Simulation summary

When Ba2BiScO6 (Fm-3m) is calculated with r2SCAN, the density is 7.04 g/cm³, the energy above competing phases is -98 meV/atom and the cohesive energy is 5.42 eV/atom.
When NaTlO₂ (R-3m) is calculated with r2SCAN, the density is 8.03 g/cm³, the energy above competing phases is -151 meV/atom and the cohesive energy is 3.41 eV/atom.
When K4BaI5 (P4/nmm) is calculated with r2SCAN, the density is 3.44 g/cm³, the energy above competing phases is 9 meV/atom and the cohesive energy is 2.84 eV/atom.
When Gd₂ZnSb₄ (I-4m2) is calculated with r2SCAN, the density is 7.65 g/cm³, the energy above competing phases is 50 meV/atom, the cohesive energy is 3.58 eV/atom and the states at Fermi level is 0.31 per eV per atom.
We ran r2SCAN on RbLiMnO₂ (P3m1) and found that its density is 4.23 g/cm³ and its cohesive energy is 3.96 eV/atom.
Experiment gives PbSe (Fm-3m) a cohesive energy of 523 kJ/mol (heats of formation). Experiment gives PbSe (rock salt, Fm-3m) a density of 8.3 g/cm³ (300 K). We ran PBE on lead(II) selenide (I4/m) and found that its density is 6.06 g/cm³, its energy above competing phases is 95 meV/atom and its cohesive energy is 3.25 eV/atom.
When La4Cr3Ru3O18 (P-3) is calculated with r2SCAN, the density is 6.32 g/cm³ and the cohesive energy is 5.88 eV/atom.
When BaMnH₃ (Pm-3m) is calculated with r2SCAN, the density is 4.92 g/cm³, the energy above competing phases is 166 meV/atom, the cohesive energy is 2.73 eV/atom and the states at Fermi level is 0.63 per eV per atom.
We ran r2SCAN+rVV10 on NaYO2 (P3m1) and found that its density is 4.36 g/cm³, its energy above competing phases is 28 meV/atom and its cohesive energy is 5.86 eV/atom.
We ran r2SCAN on Li3Fe5O9 (P21) and found that its density is 3.67 g/cm³, its energy above competing phases is 52 meV/atom and its cohesive energy is 4.97 eV/atom.
When Pb₂TiReO₆ (C2/m) is calculated with r2SCAN+U, the density is 9.89 g/cm³ and the energy above competing phases is 58 meV/atom.
When YFe₂ (P6₃/mmc) is calculated with r2SCAN, the density is 6.59 g/cm³, the cohesive energy is 4.44 eV/atom and the states at Fermi level is 0.989 per eV per atom.